Crystal; Symmetry; System; Method; Remark; Result; experiment
the gas-phase reaction GaMeCl2 → GaMeCl + Cl; -; -; a collision-limit estimate on r2SCAN-D4//PBE0-D3(BJ); not checked against measurements; "log10 of an upper bound on the high-pressure rate constant in s⁻¹ (200 °C) -29.7; log10 of an upper bound on the high-pressure rate constant in s⁻¹ (300 °C) -21.6; log10 of an upper bound on the high-pressure rate constant in s⁻¹ (400 °C) -15.9"; -
single Se atom adsorbed on a suspended 2H-WS2 monolayer; -; -; hybrid DFT (HSE06); -; "most stable charge with Fermi level in mid gap 0.00 e; only stable charge 0.00 e"; -
the reaction Ti(HCl)(NH2)* → Ti(NH2)* + HCl* on N/Ti-terminated TiN(100); -; -; harmonic transition-state theory on r2SCAN+rVV10//rev-vdW-DF2; "the same calculation in rev-vdW-DF2 missed its lab check on barriers; freeing the products takes more than this barrier; a reactant or product has no intact minimum"; "log10 of the forward rate constant in s⁻¹ (200 °C) 7.4; log10 of the forward rate constant in s⁻¹ (300 °C) 8.4; log10 of the forward rate constant in s⁻¹ (400 °C) 9.1"; -
the gas-phase ion-pair formation e⁻ + TiOCl2 → TiOCl⁺ + Cl⁻ + e⁻; -; -; ωB97M-V//ωB97X-D3(BJ); not checked against measurements; thermochemical threshold energy at 0 K 8.99 eV; -
an isolated pair of neutral Br and Kr atoms; -; lowest electronic state found, the interaction energy over the bare nuclei's repulsion; scalar-relativistic r2SCAN; not checked against measurements; "screening function (0.3 Å apart) 0.134; screening function (0.35 Å apart) 0.106; screening function (0.4 Å apart) 0.0839; screening function (0.45 Å apart) 0.0675; screening function (0.5 Å apart) 0.0555; screening function (0.6 Å apart) 0.0371"; -
amorphous InGaZnO4 of low density (4.75 g/cm³); -; "In atom (bonded to 5 O; 2.96 Å from the defect) at interstitial H (charge +1; as a hydroxyl; nearest metals In at 2.6 Å, In at 2.6 Å, In at 3.0 Å, Ga at 3.0 Å and Zn at 3.3 Å)"; DFT (r2SCAN); "not checked against measurements; a learned potential made the glass; without the cell's charged background, about 0.2 eV higher per unit of positive charge; with the core hole its sign may differ"; "initial-state In 1s binding-energy shift (relative to its element's mean in the defect-free film) 0.02 eV; initial-state In 1s binding-energy shift (relative to the same atom without the defect) 0.11 eV"; -
CN on the Si-terminated IrSi(011) surface (axes b < a < c); -; -; rev-vdW-DF2; -; "net Bader charge on the adsorbate -0.81 e; work function change on adsorption (one adsorbate per 1.57 nm²) 0.10 eV; highest harmonic wavenumber of the adsorbate 1803 cm-1"; -
rutile TiO2 with 3 Ga for Ti and 3 Ta for Ti in 8 formula units; -; one quasi-random cell, stress-free, space group Imm2; DD-PBE0 on r2SCAN+rVV10 geometries; not checked against measurements; computed band gap 3.89 eV; -
Zr3Ca4O10; P21/c, monoclinic; -; DFT (PBEsol); the Ruddlesden-Popper cell can't hold tilts that may lower it; static permittivity (at 0 K) 27.1; -
zinc-blende ZnSe; -; interstitial H atom (H(i)), at the chemical-potential limit giving the lowest formation energy, Δμ(H) = -0.71 eV (elemental reference); r2SCAN with HSE06 band edges; not checked against measurements; "formation energy with Fermi level at valence band top (charge +1) 0.82 eV; formation energy with Fermi level at valence band top (charge -1) 4.12 eV; formation energy with Fermi level in mid gap 2.03 eV"; -
amorphous SiO2 with 4.1×10¹⁴ OH/cm²; -; "reaction O-H* + O-Hf(NEt2)3* → (O)2Hf(NEt2)2* + HNEt2 (later ligand exchange; following O-H* + Hf(NEt2)4 → O-Hf(NEt2)3* + HNEt2; the grafted Hf is bonded to one O of the surface), lateral cell area of 1.45 nm²"; rev-vdW-DF2//r2SCAN+rVV10; "not checked against measurements; one patch of a glass that a learned potential made"; reaction energy (to the separated products, at the best site found) -0.16 eV; -
β-Si3N4; -; missing N atom (VN), charge +1, on the N site with 3 Si at 1.73 Å, atom: Si with 3 N at 1.72 Å, 1.7 Å from the defect; PBEsol ΔSCF on r2SCAN geometries; "such values missed their lab check; the frozen core may make Si's shifts 10 to 20% too large"; core-level Si 2p binding-energy shift (relative to the perfect crystal) 0.51 eV; -
monoclinic HfO2; P21/c, monoclinic; substitutional As impurity at the Hf site (AsHf), overall spin moment 1 μB when the defect charge is -4, 0 μB when it is -5; hybrid DFT (HSE06); "it has rearranged away from the named sites; one charge is never the lowest (negative U); the host also self-traps holes; such energies were too low in their lab check"; "vertical emission energy if radiative (hole capture at charge -5) 3.73 eV; vertical photoionization energy (hole release from charge -4) 5.46 eV"; -
Pb(100) surface; Fm-3m, cubic; unreconstructed surface; LDA on rescaled PBEsol geometries; not checked against measurements; work function 4.10 eV; work function 4.01 eV ((100) face)
wurtzite AlN alloyed with Be and Si at 25% and 25% of the cation sites, respectively; -; single-domain, fully relaxed Al24Be12Si12N48 supercell, one special quasi-random structure; hybrid DFT (HSE06); the same calculation in r2SCAN+rVV10 missed its lab check; "piezoelectric constant d33 3.4 pm/V; piezoelectric constant d31 -1.3 pm/V; piezoelectric constant d15 -1.3 pm/V; piezoelectric constant d33,f of a clamped film (along c) 2.76 pm/V"; -
lone manganese atom on a free-standing one-layer 1H-WSe2 membrane with one missing Se atom in the top face; -; landing site when arriving from above; r2SCAN+rVV10; this method missed its lab check; height above the sheet's mid-plane 1.85 Å; -
zinc-blende InP; F-43m; vacancy of In next to interstitial H, charge -2, C3v symmetry, local vibrational mode: the 2nd highest of 3, a bend or wag of H across its bond to P, 2-fold degenerate; DFT (r2SCAN); -; "harmonic wavenumber 592 cm-1; harmonic wavenumber (64-site cell, one k-point) 616 cm-1; harmonic wavenumber (D in place of the defect's H) 437 cm-1"; -
neutral Tc atom interacting with a neutral Pb atom in vacuum; -; lowest electronic state found, head-on collision, vs. center-of-mass energy; scalar-relativistic Hartree-Fock; not checked against measurements; "distance of closest approach (at 300 eV) 1.000 Å; distance of closest approach (at 1000 eV) 0.749 Å; distance of closest approach (at 3000 eV) 0.548 Å"; -
gas-phase reaction Pd(PF3)4 → Pd(PF3)3 + PF3; -; -; a collision-limit estimate on r2SCAN-D4//PBE0-D3(BJ); not checked against measurements; "log10 of an upper bound on the high-pressure rate constant in s⁻¹ (200 °C) 10.3; log10 of an upper bound on the high-pressure rate constant in s⁻¹ (300 °C) 12.2"; -
the gas-phase dissociative ionization e⁻ + Ta(NEt2)2 → Ta(NEt2)⁺ (rearranged) + NEt2 + 2 e⁻; -; -; r2SCAN-D4//ωB97X-D3(BJ); "not checked against measurements; a ground state's spin is unsure"; thermochemical threshold energy at 0 K 9.99 eV; -
alpha-Al2O3; R-3c; interstitial Cu, charge +1, atom: Cu with 6 O at 2.06 Å and 2 Al at 2.18 to 2.19 Å, part of the defect; DFT (r2SCAN); -; Bader charge of Cu (ground state) 0.54 e; -
amorphous In-Ga-Zn-O (In:Ga:Zn = 5:1:6); -; "Zn atom (bonded to 4 O; 3.28 Å from the defect) at an O vacancy holding two H (charge 0; as two H on metals; the missing O was bonded to 1 In, 1 Ga and 1 Zn; nearest metals Zn at 1.9 Å, Ga at 1.9 Å, In at 2.3 Å, Zn at 3.4 Å and Zn at 3.5 Å)"; DFT (r2SCAN); "not checked against measurements; a learned potential made the glass; with the core hole its sign may differ"; "initial-state Zn 1s binding-energy shift (relative to its element's mean in the defect-free film) 0.43 eV; initial-state Zn 1s binding-energy shift (relative to the same atom without the defect) 0.00 eV"; -
CsCl-type AgSc; -; -; DFT (r2SCAN); not checked against measurements; product ρλ of resistivity and mean free path (constant mean free path) 9.86 ×10⁻¹⁶ Ω m²; -
polar orthorhombic Hf0.5Zr0.5O2 with Te substituting for 12.5% of the cations; -; no applied stress, Hf14Zr14Te4O64 quasirandom supercell (one configuration), homogeneous reversal via polar-spacer layer interchange; r2SCAN+rVV10; another path to the same state is lower; "volume per cation site (at the transition state) 37.04 Å³; computed band gap (at the transition state) 3.34 eV"; -